## gaseous W(CO)5(N2), name: pentacarbonyl(dinitrogen)tungsten
ωB97M-V//ωB97X-D3(BJ) results
W 5d AO contribution to the ionized MO (vertical ionization): 63 %
O 2p AO contribution to the ionized MO (vertical ionization): 18 %
C 2p AO contribution to the ionized MO (vertical ionization): 12 %
N 2p AO contribution to the ionized MO (vertical ionization): 5 %
rms radius of the hole orbital for vertical ionization: 2.0 angstrom

## gaseous W(CO)(PH3), name: carbonyl(phosphine)tungsten
ωB97M-V//ωB97X-D3(BJ) results
W 5d AO contribution to the ionized MO (vertical ionization): 66 %
O 2p AO contribution to the ionized MO (vertical ionization): 16 %
C 2p AO contribution to the ionized MO (vertical ionization): 11 %
rms radius of the hole orbital for vertical ionization: 1.7 angstrom

## gaseous W(CO)4(OH2), name: aquatetracarbonyltungsten
ωB97M-V//ωB97X-D3(BJ) results
W 5d AO contribution to the ionized MO (vertical ionization): 55 %
O 2p AO contribution to the ionized MO (vertical ionization): 24 %
C 2p AO contribution to the ionized MO (vertical ionization): 15 %
rms radius of the hole orbital for vertical ionization: 1.8 angstrom

## gaseous WHCl4, name: tetrachlorohydridotungsten
ωB97M-V//ωB97X-D3(BJ) results
W 5d AO contribution to the ionized MO (vertical ionization): 63 %
Cl 3p AO contribution to the ionized MO (vertical ionization): 34 %
rms radius of the hole orbital for vertical ionization: 1.7 angstrom

## gaseous WO(OH)2, name: dihydroxooxotungsten
ωB97M-V//ωB97X-D3(BJ) results
W 5d AO contribution to the ionized MO (vertical ionization): 62 %
W 6s AO contribution to the ionized MO (vertical ionization): 34 %
rms radius of the hole orbital for vertical ionization: 1.4 angstrom

## gaseous WCl3(OH), name: trichloro(hydroxo)tungsten
ωB97M-V//ωB97X-D3(BJ) results
W 5d AO contribution to the ionized MO (vertical ionization): 63 %
Cl 3p AO contribution to the ionized MO (vertical ionization): 29 %
O 2p AO contribution to the ionized MO (vertical ionization): 4 %
rms radius of the hole orbital for vertical ionization: 1.7 angstrom